Computed values

Compound; Symmetry; Functional; Crystallographic density D_x [g cm⁻³]; Mean nearest-neighbour (NN) spacing [Å]; Lattice parameter a [Å]; Unit-cell edge length c [Å]; Mean bond length between the Sc site and its 4 nearest neighbours [Å]
tetragonal Cu1 S2 Sc1; I-42d, No. 122; DFT-PBE; 3.368; 2.374; 5.461; 11.42; 2.459